First-principles data

Task: estimate the transition-state theory on r²SCAN+rVV10 result for the reaction [C5H4N]* + HfCl4 → Cl* + [C5H4N]HfCl3* at a full inhibitor layer of pyridine (bound by pyridine → C5H4N* + ½ H2; 4.7 per nm²) on bare W(110) (1.48 nm² cell, gas at 10 Pa) (remark: not checked against measurements; a higher saddle may lie on the way; with estimated vibrations).
Answer: log10 of the prefactor of the reaction from the adsorbed state in s⁻¹ (250 °C) 13.1

Task: estimate the transition-state theory on r²SCAN+rVV10 result for the reaction [C5H14NSi]* + HfCp(NMe2)3 → NMe2* + [C5H14NSi]Hf(C5H5)(NMe2)2* (HfCp(NMe2)3 = (cyclopentadienyl)tris(dimethylamido)hafnium) at a full inhibitor layer of (dimethylamino)trimethylsilane (bound by SiMe3(NMe2) → SiC5H14N* + ½ H2; 1.9 per nm²) on Ru(0001) (clean surface) (1.57 nm² periodic slab, gas held at 10 Pa) (remark: not checked against measurements; from a constrained structure, not a true saddle; with estimated vibrations).
Answer: log10 of the prefactor of the reaction from the adsorbed state in s⁻¹ (250 °C) 8.4 and log10 of the rate constant of the reaction from the adsorbed state in s⁻¹ (250 °C) -15.6

Q: What does transition-state theory on r²SCAN+rVV10 give for the reaction Ru(chd)(CO)3 → Ru(chd)(CO)2* + CO (Ru(chd)(CO)3 = tricarbonyl(1,3-cyclohexadiene)ruthenium) at a full inhibitor layer of butylphosphonic acid (bound by BuPO3H2 + OH* → PC4H10O3* + H2O; 3.4 per nm²) on amorphous SiO2 surface bearing 4.1 OH groups per nm² (1.45 nm² periodic slab, gas held at 10 Pa) (remark: not checked against measurements; from a constrained structure, not a true saddle; one patch of a glass that a learned potential made; the slab has a lower form; with estimated vibrations)?
A: The log10 of the prefactor of the reaction from the adsorbed state in s⁻¹ (250 °C) is 13.9 and the log10 of the rate constant of the reaction from the adsorbed state in s⁻¹ (250 °C) is -24.6.

Task: estimate the transition-state theory on r²SCAN+rVV10 result for the reaction [C5HF6O2]* + MoO2Cl2 → Cl* + [C5HF6O2]MoO2Cl* at a full inhibitor layer of hexafluoroacetylacetone (enol) (bound by Hhfac → C5HO2F6* + ½ H2; 2.8 per nm²) on clean TiN(100) surface (1.78 nm² periodic slab, gas held at 10 Pa) (remark: not checked against measurements; its electronic state is in doubt; with estimated vibrations).
Answer: log10 of the prefactor of the reaction from the adsorbed state in s⁻¹ (400 °C) 10.5 and log10 of the rate constant of the reaction from the adsorbed state in s⁻¹ (400 °C) -3.3